Computed values

Calculations on a free-standing (001) film of 12 cation layers cut from monoclinic (P21/c) HfO2 (bare) with one-shot HSE06 on r2SCAN+rVV10 orbitals and geometries (remark: not checked against measurements; the k-mesh can miss a band edge) yield an ionisation energy (mean of both faces) of 8.16 eV, an electron affinity (mean of both faces) of 2.77 eV and a calculated band gap (counting any surface states) of 5.39 eV.
With HSE06 on r2SCAN+rVV10 geometries, we obtain for a freestanding (011)-oriented ZrO2 thin film 8 cation layers thick, cut from the ferroelectric orthorhombic Pca2_1 phase (polarization along c, 1 Cl⁻ adsorbed on the positive surface and 1 H⁺ on the negative surface per 38 Å² cell) (remark: this method missed its lab check; sensitive to the arrangement of H; the k-mesh can miss a band edge) an ionisation energy (from the bulk band edge, polarization's positive face) of 9.56 eV and an ionisation energy (from the bulk band edge, polarization's negative face) of 6.76 eV.
With HSE06 on r2SCAN+rVV10 geometries, we obtain for a slab model of the tetragonal Hf0.5Zr0.5O2 (001) surface (P42/nmc, free-standing, 6 cation layers) (indices based on a 3.6 × 3.6 × 5.2 Å unit cell, alternating Hf/Zr layers, 2 extra O (peroxo) per 26 Å² on each side) (remark: not checked against measurements; the k-mesh can miss a band edge) an ionisation energy (mean of both faces) of 8.85 eV, an electron affinity (mean of both faces) of 4.16 eV and a calculated band gap (counting any surface states) of 4.69 eV.
Calculations on a free-standing α-Al2O3(10-10) thin film (corundum, R-3c, 9 cation layers) (orientation given in the axes of a 4.8 × 4.8 × 13.0 Å cell, both faces clean) with r2SCAN+rVV10 (remark: the same calculation in HSE06 missed its lab check; the k-mesh can miss a band edge) yield an ionisation energy (from the bulk band edge, mean of both faces) of 7.89 eV.